DFT results

- hexagonal GeTi₂ (P6₃/mmc): r2SCAN sunlight absorbed by an opaque piece 43 %, daylight through a 10 nm film 23 %, width of hyperbolic range 0.00 eV, mean interband ε2 from 800 to 2500 nm 48
- orthorhombic AcCeN₄V (Cmcm): r2SCAN sunlight absorbed by an opaque piece 62 %, daylight through a 10 nm film 38 %, width of hyperbolic range 0.00 eV, mean interband ε2 from 800 to 2500 nm 7.0
- monoclinic Se₃TeW₂ (Pm): r2SCAN+rVV10 sunlight absorbed by an opaque piece 63 %, daylight through a 10 nm film 51 %, width of hyperbolic range 0.00 eV, mean interband ε2 from 800 to 2500 nm 12
- Ba3BiAs (Cmmm): r2SCAN+rVV10 sunlight absorbed by an opaque piece 68 %, daylight through a 10 nm film 46 %, width of hyperbolic range 0.00 eV, mean interband ε2 from 800 to 2500 nm 2.3